Computed values

r2SCAN, for the best-conducting or the mean polarisation gives HfN (No. 194) a photon energy at which transitions between bands give an ε2 of 1 for the best-conducting or the mean polarisation of 0.35 eV.
r2SCAN+rVV10, for the best-conducting or the mean polarisation predicts that Ba3ScTe5 (No. 193) has a photon energy at which transitions between bands give an ε2 of 1 for the best-conducting or the mean polarisation of 0.38 eV and an energy of the lowest plasmon for the best-conducting or the mean polarisation of 1.62 eV.
r2SCAN, for the best-conducting or the mean polarisation predicts that LuSe2 (No. 14) has a photon energy at which transitions between bands give an ε2 of 1 for the best-conducting or the mean polarisation of 0.73 eV.
r2SCAN, for the best-conducting or the mean polarisation predicts that Ag6Mg3Ge4O12 (No. 12) has a photon energy at which transitions between bands give an ε2 of 1 for the best-conducting or the mean polarisation of 3.48 eV and an energy of the lowest plasmon for the best-conducting or the mean polarisation of 2.11 eV.
r2SCAN+rVV10, for the best-conducting or the mean polarisation gives RbO2 (No. 139) a photon energy at which transitions between bands give an ε2 of 1 for the best-conducting or the mean polarisation of 4.87 eV and an energy of the lowest plasmon for the best-conducting or the mean polarisation of 0.66 eV.
r2SCAN, for the best-conducting or the mean polarisation predicts that Ga8ON7 (No. 156) has a photon energy at which transitions between bands give an ε2 of 1 for the best-conducting or the mean polarisation of 0.55 eV and an energy of the lowest plasmon for the best-conducting or the mean polarisation of 1.36 eV.
r2SCAN, for the best-conducting or the mean polarisation gives Y3N2S (No. 164) a photon energy at which transitions between bands give an ε2 of 1 for the best-conducting or the mean polarisation of 0.69 eV and an energy of the lowest plasmon for the best-conducting or the mean polarisation of 1.91 eV.
r2SCAN, for the best-conducting or the mean polarisation gives Ba2PbSbO6 (No. 148) a photon energy at which transitions between bands give an ε2 of 1 for the best-conducting or the mean polarisation of 2.71 eV and an energy of the lowest plasmon for the best-conducting or the mean polarisation of 1.25 eV.
r2SCAN, for the best-conducting or the mean polarisation gives SrPtSb (P-6m2) a photon energy at which transitions between bands give an ε2 of 1 for the best-conducting or the mean polarisation of 0.87 eV.
r2SCAN, for the best-conducting or the mean polarisation predicts that Ba7O6 (No. 139) has a photon energy at which transitions between bands give an ε2 of 1 for the best-conducting or the mean polarisation of 0.90 eV and an energy of the lowest plasmon for the best-conducting or the mean polarisation of 0.89 eV.
r2SCAN, for the best-conducting or the mean polarisation predicts that ThAl3C3 (P63/mmc) has a photon energy at which transitions between bands give an ε2 of 1 for the best-conducting or the mean polarisation of 0.90 eV.